Simulation summary

According to r²SCAN+rVV10, Tl2U2ZrSe6 (C2/m, no. 12) has a mean atomic volume of 30.4 A^3/atom. According to DFT-r2SCAN, Hf3NbFe2 (P4/mmm, no. 123) has a mean atomic volume of 17.1 A^3/atom. At the r²SCAN+rVV10 level, TlPbScCl6 (P-31c, no. 163) shows a mean atomic volume of 30.7 A^3/atom. According to r²SCAN+rVV10, Tl3Bi2PuS6 (C2/m, no. 12) has a mean atomic volume of 26.9 A^3/atom.